Simulation summary

According to HISS, the (10-10) facet of Al3Ge2MnY3 (P-62m) (d_slab = 11.9 Å) (remark: not the ground state) has a calculated E_gap of 0.0 eV.
At the TM level, Ir_{Ni}× (next to 8 Al) in Al6IrNi3Pt2 (P4mm) (48-atom cell, chemical potentials of the pure elements) (remark: doubtful: it includes the strain energy of another functional's geometry) shows a defect formation energy of -0.5 eV.
According to r2SCAN, a neutral Ni-on-Ge antisite in CaNiRuGe2 (I-4m2) (25-atom cell) has a density of states N(E) averaged over approximately EF ± 0.4 eV of 0.510 states/eV per atom.
According to r2SCAN, a neutral Au vacancy (site 3 of 4) in Ba2Au5Ge3 (P-4m2) (30-atom cell, from the pure elements) has a defect formation energy of 1.0 eV.
At the HSE06 level, Re_{Y} in B6Y (Pm-3m) (1 in every 8 substituted) shows a density of states N(E) averaged over approximately EF ± 0.4 eV of 0.097 states/eV per atom.
At the r2SCAN+D3(BJ) level, As3P12Sb (R3m) (remark: doubtful: it includes the strain energy of another functional's geometry) shows a formation energy from the elements of 0.1 eV/atom.
At the HSEsol level, the (001) facet of AsRhTe (P213) (d_slab = 15.4 Å) shows a calculated lowest direct bandgap of 0.728 eV.
According to mTASK, the (11-20) facet of AlPSZn (R3m) (d_slab = 9.6 Å) has a CBM depth below vacuum of 3.1 eV.
At the HSE12s level, the (11-20) surface of IrRh2Pt (R-3m) (8.1 Å film) shows a density of states N(E) averaged over approximately EF ± 0.2 eV of 1.023 states/eV per atom.
According to r2SCAN+rVV10, W substituting for Hg in cinnabar (HgS) (P3221) (1 in 12) has an energy of substitution of 1.8 eV.
At the BLYP level, Cd4HgSSe4 (Imm2) shows a calculated lowest direct bandgap of 0.425 eV.
At the PBEsol level, Cu_{Pd} (next to 12 Pd) in MnPd7 (Fm-3m) (1 in every 28 substituted) (remark: not the ground state; doubtful) shows a net spin magnetisation per cell of 22.45 Bohr magnetons.